Computed values

Compound, Space group, System, Functional, Remark, Result, experiment
hcp Mg(0001) surface, "P63/mmc, #194", 10.3 Å slab, GGA-PBEsol, doubtful, D(E) averaged from about 0.2 eV below to about 0.2 eV above EF 0.485 states/eV per atom, -
α-Ga4GeO8, "C2/m, #12", "neutral vacancy on the O sublattice (next to 1 Ga and 2 Ge), 26-atom host supercell", GGA-PBE, -, computed maximum gap around the Fermi energy 2.357 eV; computed E_LUMO − E_HOMO 2.357 eV, -
ordered In0.5Al0.375Ga0.125P, "P3m1, #156", -, GGA-PBEsol, -, D_calc 3.918 g/cm3; mean nearest-neighbor separation 2.413 Å; unit cell dimension a 8.002 Å; cell parameter along the c axis 6.555 Å; average nearest-neighbor distance around Ga (CN = 4) 2.374 Å; average nearest-neighbor distance around Al (CN = 4) 2.396 Å, -
TiN, "I4/mmm, #139", "neutral vacancy on the Ti sublattice, 32-atom simulation cell, +3% equibiaxial strain parallel to (001)", GGA-PBE, -, mean radial displacement of the defect's first coordination shell (positive outward) 0.059 Å; largest host-atom relaxation distance 0.075 Å, -
ordered Cd0.5Hg0.5S(100) surface, "Pca21, #29", 7.2 Å slab, DFT-LDA, doubtful: it includes the strain energy of another functional's geometry, surface energy 0.46 J/m², -
ordered MoS1.5Se0.5, "C2/m, #12", "two-dimensional (2D) nanosheet, 2-layer", PET-MAD-S 1.6+D3(BJ) (machine-learned potential), -, cleavage energy 0.49 J/m², -
wurtzite BeO(10-10) surface, "P63mc, #186", 7.0 Å slab, DFT-LDA, -, electron affinity 0.74 eV, BeO (P63mc): electron affinity = 1.5 eV
GaBAs2, R3m, "neutral As-on-B antisite, 28-atom cell, from the pure elements", GGA-PBEsol, -, formation energy 0.53 eV, -
Fe(110) surface, "Fm-3m, #225", 4.8 Å slab, MEAM (force field), -, surface energy 2.34 J/m², "Fe (phase not stated): mean surface energy = 2 J/m² (solid, at elevated temperature)"
LiZn, Pm-3m, "(110) surface, 4.3 Å film", PET-OMat-S (machine-learned potential), -, surface energy 0.53 J/m², -
ordered Ge0.3Si0.7, "Cm, #8", -, GGA-PBE, -, unit cell dimension a 6.809 Å; cell length b 3.933 Å; cell parameter along the c axis 16.17 Å, -
CdSb(001) surface, "Pbca, #61", 8.7 Å slab, GGA-PBE, -, electron affinity 3.76 eV, -
HfNbSnS6, P3m1, "Cl substituting for S (site 5 of 6), 1 in 24", PET-OMat-S (machine-learned potential), doubtful: it includes the strain energy of another functional's geometry, substitution energy E_sub -1.33 eV, -
CoCu, P-6m2, "(11-20) surface, 4.9 Å film", MACE-MPA-0 (machine-learned potential), -, surface energy 1.83 J/m², -
AuGaTe2, R3m, "(11-20) surface, 9.1 Å film", GGA-PBEsol, doubtful: it includes the strain energy of another functional's geometry, surface energy 0.20 J/m², -
ordered In0.5Al0.5P0.5As0.5, "R3m, #160", with +3% equibiaxial strain parallel to (0001) in the ordered crystal's frame, r²SCAN, -, computed maximum gap around the Fermi energy 1.197 eV; computed E_LUMO − E_HOMO 1.197 eV, -
Cu6AlSn, Pmm2, -, PET-MAD-S 1.6 (machine-learned potential), -, formation enthalpy -0.08 eV/atom, -
ordered Al0.5In0.5P3O9, "P1, #1", -, PBE+D3, doubtful: it includes the strain energy of another functional's geometry, formation enthalpy -2.17 eV/atom, -
ThRhGa, P31m, "neutral Th-on-Rh antisite (next to 6 Ga and 3 Th), 27-atom cell", r²SCAN, -, mean radial displacement of the defect's first coordination shell (positive outward) 0.213 Å; largest host-atom relaxation distance 0.326 Å, -
MoO3-II, -, "substitutional P impurity at the O site (site 2 of 3), 1 in every 24 substituted", r2SCAN+rVV10, -, substitution energy E_sub 4.98 eV, -
NaLaOSe, R3m, "(11-20) surface, 4.0 Å film", GGA-PBE, -, surface energy 0.33 J/m², -
TiSSe, "P3m1, #156", "two-dimensional (2D) nanosheet, 4-layer", PBE+D3(BJ), doubtful, vacuum work function 5.53 eV, -
ordered Hf0.6Zr0.4C(010) surface, "Immm, #71", 4.6 Å slab, GGA-PBEsol, doubtful, D(E) averaged from about 0.2 eV below to about 0.2 eV above EF 0.117 states/eV per atom, -
BNbO4(110) surface, "I41/amd, #141", 4.4 Å slab, PET-OMAD-S (machine-learned potential), -, surface energy 1.42 J/m², -